{"formula": "ordered Hf0.5Zr1.5Cu", "sg": "No. 123", "xc": "r²SCAN", "ε1 at 633 nm": -5.5, "imaginary relative permittivity (2nk) at 633 nm": 19}
{"formula": "Ba2IrN", "sg": "I-42d", "xc": "r²SCAN+rVV10", "ε1 at 633 nm": -0.52, "imaginary relative permittivity (2nk) at 633 nm": 8.4}
{"formula": "Mg2Ag9Sn", "sg": "No. 123", "xc": "r²SCAN", "ε1 at 633 nm": -16, "imaginary relative permittivity (2nk) at 633 nm": 7.1}
{"formula": "Y6Mg5Al", "sg": "Cmmm", "xc": "r²SCAN", "ε1 at 633 nm": -1.8, "imaginary relative permittivity (2nk) at 633 nm": 19}
{"formula": "Y6Zn5Ga", "sg": "No. 65", "xc": "r²SCAN", "ε1 at 633 nm": 3.6, "imaginary relative permittivity (2nk) at 633 nm": 20}
{"formula": "BaZn3Ge2", "sg": "No. 12", "xc": "r²SCAN", "ε1 at 633 nm": 8.5, "imaginary relative permittivity (2nk) at 633 nm": 24}
{"formula": "YbIrSi", "sg": "Pnma", "xc": "r²SCAN", "ε1 at 633 nm": 1.8, "imaginary relative permittivity (2nk) at 633 nm": 15}
{"formula": "BaCaAu5Si2", "sg": "P4/mmm", "xc": "r²SCAN", "ε1 at 633 nm": -4.7, "imaginary relative permittivity (2nk) at 633 nm": 12}
{"formula": "CaSc2S3", "sg": "P-3m1", "xc": "r²SCAN", "ε1 at 633 nm": -5.0, "imaginary relative permittivity (2nk) at 633 nm": 3.2}
{"formula": "Mg2Ni3Cu", "sg": "No. 166", "xc": "r²SCAN", "ε1 at 633 nm": -9.5, "imaginary relative permittivity (2nk) at 633 nm": 16}
{"formula": "Ni2Sn5", "sg": "No. 15", "xc": "r²SCAN", "ε1 at 633 nm": -14, "imaginary relative permittivity (2nk) at 633 nm": 35}
{"formula": "RuNb4S8", "sg": "No. 194", "xc": "r²SCAN", "ε1 at 633 nm": 11, "imaginary relative permittivity (2nk) at 633 nm": 5.8}
{"formula": "Ba6PtIn2O", "sg": "No. 225", "xc": "r²SCAN", "ε1 at 633 nm": 0.83, "imaginary relative permittivity (2nk) at 633 nm": 7.0}
{"formula": "Ba2Al2Si3", "sg": "No. 12", "xc": "r²SCAN", "ε1 at 633 nm": 10, "imaginary relative permittivity (2nk) at 633 nm": 15}
{"formula": "Sc6RhSn2", "sg": "No. 189", "xc": "r²SCAN", "ε1 at 633 nm": 3.3, "imaginary relative permittivity (2nk) at 633 nm": 13}
{"formula": "BaRh3BAs", "sg": "No. 63", "xc": "r²SCAN", "ε1 at 633 nm": 5.1, "imaginary relative permittivity (2nk) at 633 nm": 21}
{"formula": "Sr3Al4", "sg": "No. 71", "xc": "r²SCAN", "ε1 at 633 nm": -3.9, "imaginary relative permittivity (2nk) at 633 nm": 11}
{"formula": "ScTi2Mo", "sg": "No. 123", "xc": "r²SCAN", "ε1 at 633 nm": 6.3, "imaginary relative permittivity (2nk) at 633 nm": 22}
{"formula": "Mg4IrIn3", "sg": "P4/mmm", "xc": "r²SCAN", "ε1 at 633 nm": -23, "imaginary relative permittivity (2nk) at 633 nm": 18}
{"formula": "Y2CoPdAl4", "sg": "No. 38", "xc": "r²SCAN", "ε1 at 633 nm": -1.8, "imaginary relative permittivity (2nk) at 633 nm": 19}
{"formula": "Ag2Pd3Se6", "sg": "No. 12", "xc": "r²SCAN", "ε1 at 633 nm": -8.2, "imaginary relative permittivity (2nk) at 633 nm": 18}
{"formula": "ordered Hf0.25Ti0.75N", "sg": "No. 65", "xc": "r²SCAN", "ε1 at 633 nm": -9.8, "imaginary relative permittivity (2nk) at 633 nm": 2.6}
{"formula": "cubic BaOsO3", "xc": "r²SCAN", "ε1 at 633 nm": 0.44, "imaginary relative permittivity (2nk) at 633 nm": 0.81}
{"formula": "ErNiAl4", "sg": "No. 63", "xc": "r²SCAN", "ε1 at 633 nm": 0.83, "imaginary relative permittivity (2nk) at 633 nm": 25}